DFT results

Crystal	Symmetry	Case	Theory	Result
TiSiO4	P-421m	-	DFT-LDA	orientationally averaged effective hole mass (harmonic average) 1.846 mₑ
silicon disulfide	-	sheet	PBE+SOC	average electron effective mass 0.28 mₑ